DFT results

monoclinic RbUTe<sub>2</sub>Cl (P2<sub>1</sub>/m, No. 11) | r2SCAN+rVV10 | total m<sub>s</sub> (with SOC): 1.91 μB per formula unit
C8H15FN6O4S (P-1) | r2SCAN+rVV10 | sulfur electric field gradient (V<sub>zz</sub>): -19.8 ×10²¹ V/m² | (V<sub>xx</sub> − V<sub>yy</sub>)/V<sub>zz</sub> at the S site: 0.27 | modulus of the sulfur nuclear quadrupole coupling e²Qq/h: 33.3 MHz | highest ν<sub>NQR</sub>(S): 16.8 MHz | fluorine electric field gradient (V<sub>zz</sub>): 28.6 ×10²¹ V/m² | (V<sub>xx</sub> − V<sub>yy</sub>)/V<sub>zz</sub> at the F site: 0.06
orthorhombic YMg<sub>5</sub>Au<sub>2</sub> (Immm, No. 71) | r2SCAN meta-GGA | imaginary part of the interband dielectric function at 0.5 eV: 50 | imaginary part of the interband dielectric function at 0.75 eV: 57 | imaginary part of the interband dielectric function at 1 eV: 34 | imaginary part of the interband dielectric function at 1.25 eV: 27 | imaginary part of the interband dielectric function at 1.5 eV: 19 | imaginary part of the interband dielectric function at 2 eV: 15
AgNiSe3 (C2/m) | HSE06 hybrid DFT | largest unsigned sphere-projected magnetic moment among nickel sites: 1.15 μB
tetragonal MgZrCu (I4mm, No. 107) | r2SCAN meta-GGA | magnesium electric field gradient (V<sub>zz</sub>): -0.82 ×10²¹ V/m² | (V<sub>xx</sub> − V<sub>yy</sub>)/V<sub>zz</sub> at the Mg site: 0.00 | modulus of the magnesium nuclear quadrupole coupling e²Qq/h: 3.93 MHz | highest ν<sub>NQR</sub>(Mg): 1.18 MHz | zirconium electric field gradient (V<sub>zz</sub>): 0.59 ×10²¹ V/m² | (V<sub>xx</sub> − V<sub>yy</sub>)/V<sub>zz</sub> at the Zr site: 0.00
monoclinic HgCrTeO<sub>6</sub> (C2/c, No. 15) | r2SCAN meta-GGA | mean atomic volume: 13.0 A^3/atom
tetragonal AgGaSe<sub>2</sub> (P-4m2, No. 115) | r2SCAN+rVV10 | bulk modulus: 61 GPa [lab value: AgGaSe2 (chalcopyrite, I-42d): bulk modulus = 65 GPa]
tetragonal Sr<sub>2</sub>Rh<sub>3</sub>PtSb<sub>4</sub> (P-4m2, No. 115) | r2SCAN meta-GGA | avg. Bader vol. (Sr): 18.7 Å³ | avg. Bader vol. (Rh): 22.2 Å³ | avg. Bader vol. (Pt): 24.8 Å³ | avg. Bader vol. (Sb): 23.8 Å³
monoclinic BaMnNpO<sub>5</sub> (C2/c, No. 15) | r2SCAN+U | hull distance: 61 meV/atom | mass density: 6.34 g/cm³ | E<sub>form</sub> (SOC): -3.029 eV/atom
triclinic C<sub>13</sub>H<sub>19</sub>ClO<sub>3</sub> (P-1, No. 2) | r2SCAN+rVV10 | nearest-neighbour bond length d(H–O): 0.97 Å | nearest-neighbour bond length d(C–H): 1.09 Å | nearest-neighbour bond length d(C–O): 1.22 Å | nearest-neighbour C–C distance: 1.49 Å | nearest-neighbour bond length d(C–Cl): 1.83 Å
tetragonal MgCo<sub>4</sub>Si<sub>6</sub> (I-42m, No. 121) | r2SCAN meta-GGA | bulk modulus: 167 GPa
orthorhombic Sr<sub>2</sub>MnHfSe<sub>5</sub> (Cmc2<sub>1</sub>, No. 36) | r2SCAN+rVV10 shifted to the HSE06 gap | n(0): 2.62 | electronic dielectric constant: 6.86 | RI at 589 nm: 2.92 | static electronic birefringence: 0.143 | optical anisotropy Δn (589 nm): 0.183 | lowest photon energy with direct absorption coefficient α<sub>dir</sub> ≥ 1 μm⁻¹: 1.76 eV
cubic MgZrCoNi (F-43m, No. 216) | r2SCAN meta-GGA | imaginary part of the interband dielectric function at 0.5 eV: 43 | imaginary part of the interband dielectric function at 0.75 eV: 26 | imaginary part of the interband dielectric function at 1 eV: 22 | imaginary part of the interband dielectric function at 1.25 eV: 21 | imaginary part of the interband dielectric function at 1.5 eV: 23 | imaginary part of the interband dielectric function at 2 eV: 21
monoclinic Ag<sub>2</sub>Hg<sub>2</sub>Te<sub>3</sub>O<sub>12</sub> (P2<sub>1</sub>/c, No. 14) | r2SCAN shifted to the HSE06 gap | computed onset–gap separation (E<sub>onset</sub> − E<sub>gap</sub>): 0.20 eV | lowest photon energy with direct absorption coefficient α<sub>dir</sub> ≥ 10 μm⁻¹: 3.76 eV | absorption coefficient at 589 nm from direct transitions: 1.6 per μm | ideal solar conversion efficiency of a 0.5 micron thick PV cell without phonon-assisted absorption: 23.8 %
orthorhombic CsAgPuSe<sub>3</sub> (Cmcm, No. 63) | r2SCAN+rVV10 shifted to the HSE06 gap | computed onset–gap separation (E<sub>onset</sub> − E<sub>gap</sub>): 0.33 eV | lowest photon energy with direct absorption coefficient α<sub>dir</sub> ≥ 10 μm⁻¹: 1.53 eV | absorption coefficient at 589 nm from direct transitions: 22 per μm | ideal solar conversion efficiency of a 0.5 micron thick PV cell without phonon-assisted absorption: 22.1 %
tetragonal Ba<sub>2</sub>NpS<sub>6</sub> (P4<sub>2</sub>/nmc, No. 137) | r2SCAN+rVV10 shifted to the HSE06 gap | ordinary index n<sub>o</sub> at 589 nm (E ⊥ c): 2.82 | c-axis refractive index at 589 nm: 2.58
triclinic K<sub>4</sub>Eu<sub>2</sub>UGe<sub>4</sub>O<sub>16</sub> (P-1, No. 2) | HSE06 hybrid DFT | computed smallest direct band-gap energy E<sub>g</sub>,dir: 3.61 eV
Pd3Au3Zn2 (P-62m) | r2SCAN meta-GGA | imaginary part of the interband dielectric function at 0.5 eV: 64 | imaginary part of the interband dielectric function at 0.75 eV: 33 | imaginary part of the interband dielectric function at 1 eV: 17 | imaginary part of the interband dielectric function at 1.25 eV: 15 | imaginary part of the interband dielectric function at 1.5 eV: 16 | imaginary part of the interband dielectric function at 2 eV: 16
tetragonal Mg<sub>3</sub>Pd<sub>12</sub>Sb (P4/mmm, No. 123) | r2SCAN meta-GGA | density of states at the Fermi level: 0.74 per eV per atom
orthorhombic La<sub>3</sub>PSe<sub>6</sub> (Cmc2<sub>1</sub>, No. 36) | r2SCAN+rVV10 shifted to the HSE06 gap | computed onset–gap separation (E<sub>onset</sub> − E<sub>gap</sub>): 0.17 eV | lowest photon energy with direct absorption coefficient α<sub>dir</sub> ≥ 10 μm⁻¹: 2.60 eV | absorption coefficient at 589 nm from direct transitions: 0.00 per μm | ideal solar conversion efficiency of a 0.5 micron thick PV cell without phonon-assisted absorption: 13.8 %
NH4HF2 (Pmna) | r2SCAN+rVV10 shifted to the HSE06 gap | n(0): 1.39 | electronic dielectric constant: 1.94 | RI at 589 nm: 1.40 | static electronic birefringence: 0.020 | optical anisotropy Δn (589 nm): 0.020 | ν<sub>d</sub>: 120 [lab value: refractive index = 1.39 (solid, at 589 nm, anisotropic crystal)]
monoclinic Nd<sub>2</sub>ZnMnO<sub>6</sub> (C2/m, No. 12) | r2SCAN+U | nearest-neighbour bond length d(Mn–O): 1.89 Å | nearest-neighbour bond length d(Zn–O): 2.04 Å | nearest-neighbour bond length d(Nd–O): 2.35 Å
K4NaPu3O12 (Im-3m) | r2SCAN meta-GGA | electron band mass: 2.30 m_e
tetragonal PdPt<sub>2</sub>Al<sub>2</sub> (P4/mbm, No. 127) | r2SCAN meta-GGA | modulus of the aluminum nuclear quadrupole coupling e²Qq/h: 6.07 MHz | highest ν<sub>NQR</sub>(Al): 1.82 MHz